A sheet of TaSn2S4Se2 (C2/m) (2 layers) was studied in rVV10 (remark: doubtful: the cells may differ in a second way, such as a distortion that only some of them made, so their differences needn't come from the stated change), where its mean density of states in a window of roughly ±0.2 eV centred on EF equals 0.228 states/eV per atom.